r²SCAN+rVV10 shifted to the HSE06 gap gives C10H12I2N2 in P-1 a photon energy hν at the 1 per micron onset of direct absorption of 3.40 eV, a computed offset of the absorption onset above the band gap of 0.11 eV, a photon energy hν at the 10 per micron onset of direct absorption of 3.87 eV, a direct absorption coefficient at 589 nm of 0.00 per μm and a photovoltaic efficiency limit of a 0.5 μm film from direct optical transitions of 1.6 %.